{"compound": "bare W(110)", "system": "reaction Si2Cl6 → Si2Cl3* + Cl* + Cl* + Cl* (in which further bonds part too), 1.13 nm² cell, gas at 10 Pa", "method": "transition-state theory on optB88-vdW//r2SCAN+rVV10", "remark": "r2SCAN+rVV10 missed its lab check on sticking probabilities; a lower, reacted state exists; other bonds change too", "log10 k_r (reverse reaction, k_r in s⁻¹) at 250 °C": -32.8}
{"compound": "a-TiO₂ with a surface OH coverage of 4.1 per nm²", "system": "reaction [C6H6N]* + MoCl5 → Cl* + [C6H6N]MoCl4 at a full inhibitor layer of aniline (bound by aniline + OH* → C6H6N* + H2O; 2.7 per nm²), 10 Pa gas pressure, 1.46 nm² cell", "method": "transition-state theory on r2SCAN+rVV10", "remark": "not checked against measurements; from a constrained structure, not a true saddle; in the adsorbed product the ligand only bridges to the surface; one patch of a glass that a learned potential made; the products lie above the transition state; with estimated vibrations", "log10 k_r (reverse reaction, k_r in s⁻¹) at 400 °C": 11.7}